DFT results

- Zn₂MgSe₃ [Imm2]: DFT-PBEsol static εr 9.2
- MgGeN2 [R-3m], +0.8% uniaxial strain along [0001]: DFT-PBE static εr 24.7
- WMgSr₂O₆ [I4/m], -1% biaxial strain in the (001) plane: DFT-r2SCAN static εr 19.6
- Zn₂STe [P-4m2], -2% biaxial strain in the (001) plane: DFT-PBE (remark: doubtful) static εr 11.1
- ZrOS [P213]: DFT-PBEsol static εr 17.5
- Al3PAs2 [P3m1]: DFT-PBEsol static εr 11.2
- vacancy-ordered double perovskite SnRb₂Cl₆ [Fm-3m], +3% uniaxial strain along [110]: DFT-PBEsol static εr 8.4
- ZnCdSSe [Pmm2], +1% biaxial strain in the (010) plane: DFT-PBE (remark: doubtful) static εr 11.1
- SnO₂ [P6₃mc], +1.5% biaxial strain in the (0001) plane: PBE+D3(BJ) (remark: doubtful) static εr 9.8; vs measured: unstrained SnO2 (cassiterite, P42/mnm): static permittivity = 14 (natural mineral, dielectric-liquid separation method)
- InHF₂ [P4/mmm], +1.5% biaxial strain in the (001) plane: DFT-PBE static εr 12.3
- GaAl₃P₄ [P-43m], +1.5% uniaxial strain along [001], other dimensions held: DFT-PBEsol static εr 11.2
- Zr₅SiN₈ [F-43m]: DFT-PBE (remark: doubtful) static εr 266.9